Computed values

Crystal  Case  Method  Remark  Energy of the most strongly bound state found relative to the separated reactants [eV]  Reaction energy from the most strongly bound state found to the separated products [eV]
non-crystalline AlOF  ligand transfer F* + AlCl(CH3)2 → Cl* + AlF(CH3)2, which hands Cl to a top Al atom (originally bonded to 4 F and 2 O), A = 1.39 nm² per surface cell  HSE06-D3(BJ)//r2SCAN+rVV10  not checked against measurements; one site of one small amorphous model; the starting site has a lower form  -2.17  2.35